DFT results

According to r2SCAN, Sb4B3N3 (P321) has a ΔHf of -0.79 eV per atom. According to r2SCAN, ZnCu2Ir (P21/m) (nonmagnetic calculation) has a ΔHf of -0.07 eV per atom.